First-principles data

| Compound | Space group | Case | Functional | Remark | Result |
|---|---|---|---|---|---|
| Li2GaMnSe4 | P2/m, No. 10 | - | PET-OMat-S (machine-learned potential) | without LO-TO splitting | highest zone-center phonon 268 cm-1 |
| CrPd5Cu2 | I4/mmm | - | r2SCAN | not the ground state | bulk modulus 169 GPa |
| Mg3HfCo8 | P3m1, No. 156 | - | PBEsol | - | volume 12.7 Å³/atom |
| InGa2Al3N6 | P3m1, No. 156 | -2.25% (0001) biaxial strain | PBEsol | - | lowest optical phonon at the zone centre (negative if imaginary) 68.20 cm⁻¹ |